First-principles data

With HSE, we obtain for orthorhombic BiCuSF$_{2}$(100) (#63) (terminated by BiCuSF$_{2}$ over BiCuSF$_{2}$, from the bulk band edges) an electron affinity (EA) of 3.54 eV. With HSE, we obtain for enargite-type copper selenophosphate(100) (terminated by CuPSe$_{2}$ over Cu$_{2}$Se$_{2}$, from the bulk band edges) an electron affinity (EA) of 4.78 eV. With HSE, we obtain for the (010) surface of Zr2WO4(PO4)2 (Pbcn) (ending in 2 O over 2 O (out of WO2), W (out of WO2) and 2 P, from the bulk band edges) an electron affinity (EA) of 5.88 eV. Calculations on the (001) surface of beta-K2SO4-type rubidium tetrachlorocobaltate(II) (terminated by Rb over 2 Cl, pattern: 2 of 2 that end so, from the bulk band edges) with r²SCAN+U+rVV10 yield an electron affinity (EA) of 2.61 eV.